Simulation summary

Calculations on Tc_Ti in tetragonal TiSrO3 (charge -1, spin 1, about C2h symmetry, nucleus: O with 2 Ti at 1.92 to 1.98 Å and 3 Sr at 2.74 to 2.78 Å, 4.39 Å from the atom with the most spin, mean of 4 alike) with PBEsol on HSE06 geometries (remark: some of the distortion may be the host's own) yield a ¹⁷O isotropic hyperfine coupling constant of -0.28 MHz, an A_dip(¹⁷O) (A∥ = A_iso + 2A_dip) of -0.22 MHz, an oxygen-17 quadrupole coupling constant (QCC) of -0.52 MHz and an atomic spin population (Voronoi partitioning) of 0.001 electrons.
With DD-r2SCAN, we obtain for Y_In in bixbyite In2O3 in No. 206 (In site with 6 O ligands, mean bond length 2.19 Å, net spin moment 1 μB when the charge is +1 and 0 μB when it is 0) (remark: the host also self-traps holes; from an extrapolated curve; such barriers missed their lab check, and real ones can be far lower) a classical barrier for hole capture at charge state 0 (configuration-coordinate diagram) of 0.05 eV and a nonradiative hole capture barrier in the Marcus approximation, charge state 0 before capture of 0.07 eV.